Computed values

Formula, Symmetry, System, Functional, Result, experimental value
triclinic NaLiSb2O4, P-1, -, r2SCAN, magnetic moment per atom 0.00 Bohr magnetons per atom, -
trigonal NaCo2CrS4, P3m1, -, HSE06, electronic band gap at the HSE06 level 2.27 eV, -
orthorhombic Sc4ZrAlSi4, Amm2, -, PBE, ρ 3.66 g cm⁻³; total DOS at the Fermi energy 0.59 per eV per atom, -
orthorhombic Sr5Gd2Se4S4, Cmmm, -, PBE, volume per atom 29.5 Å3/atom, -
monoclinic HfSe2S, P2_1/m, -, HSE06, theoretical smallest direct gap 1.27 eV; theoretical energy gap including spin-orbit interaction 1.03 eV, -
rhombohedral LiNi2SbO6, R3, -, r2SCAN+U, maximum on-site magnetic moment 1.69 Bohr magnetons; μ_0M_s 0.00 T; FM stabilisation energy against the most favourable competing order -2 meV per magnetic atom, -
cubic Cu2MgO4, Fd-3m, -, PBEsol, E_f -1.05 eV atom⁻¹, -
monoclinic BaPbO2, Cc, -, "an optimally tuned hybrid (PBE-based, with a spin-orbit correction)", theoretical energy difference ΔEg between the smallest direct and fundamental band gaps using the optimally tuned (OT) hybrid 0.00 eV, -
cubic LiNiCr4S8, F-43m, -, r2SCAN, ρ 3.63 g cm⁻³; energy above the convex hull of competing phases 17 meV atom⁻¹; cohesive energy 4.13 eV atom⁻¹, -
LuInN2, R-3m, -, r2SCAN, theoretical smallest direct gap 2.07 eV, -
tetragonal Na2PtH4, P4/mmm, -, r2SCANh, E_f -0.47 eV atom⁻¹, -
triclinic FeOCl·H2O, P-1, -, r2SCAN+rVV10, theoretical smallest direct gap 1.60 eV, -
rhombohedral Si4Sb, R-3m, -, r2SCAN+rVV10, ρ 3.35 g cm⁻³; cohesive energy 4.35 eV atom⁻¹, -
Zr2ZnGa7, Imm2, no spin, PBE, theoretical band gap 0.00 eV, -
trigonal CsKAu3As2, P-3m1, -, r2SCAN+rVV10, magnetic moment per atom 0.00 Bohr magnetons per atom, -
KNiCrF6, F-43m, -, r2SCAN+U+rVV10, volume per atom 13.2 Å3/atom, -
orthorhombic MnI2, Pnnm, -, r2SCAN+U+rVV10, magnetic moment per atom 0.00 Bohr magnetons per atom, -
monoclinic Fe2SbTe3, Pm, -, r2SCAN, maximum on-site magnetic moment 1.44 Bohr magnetons; μ_0M_s 0.00 T; absolute spin polarisation at the Fermi level 0.0 %; FM stabilisation energy against the most favourable competing order -4 meV per magnetic atom, -
MgMn4ZnAs4, I-42m, -, HSE06, theoretical smallest direct gap 1.61 eV, -
H-form P4O10, -, -, r2SCAN+D4, E_f -2.09 eV atom⁻¹, "formation enthalpy -2984 kJ/mol (hexagonal, 298 K)"
tetragonal Fe2WO6, P4_2/mnm, -, PBE, E_f -1.61 eV atom⁻¹, -
LiMg2B, P-3m1, -, r2SCAN, ρ 1.62 g cm⁻³; energy above the convex hull of competing phases 46 meV atom⁻¹; cohesive energy 2.87 eV atom⁻¹; total DOS at the Fermi energy 0.32 per eV per atom, -
tetragonal GaGe2, P4_2/ncm, -, r2SCAN, ρ 5.11 g cm⁻³; cohesive energy 3.37 eV atom⁻¹; total DOS at the Fermi energy 0.354 per eV per atom, -
hexagonal VI3, P6_3/mcm, "u: 3.1, j: 0.37, kelvin: 600", "PBEsol+DMFT on the frontier bands at 600 K with U = 3.1 eV and J = 0.37 eV, paramagnetic", paramagnetic gap from DMFT on the frontier bands 0.7 eV; long-lived local moment along one axis from paramagnetic DMFT on the frontier bands 2 Bohr magnetons; instantaneous on-site magnetic moment along a single axis from dynamical mean-field theory applied to the frontier bands 1.98 Bohr magnetons, VI3 (phase not stated): band gap 0.7 eV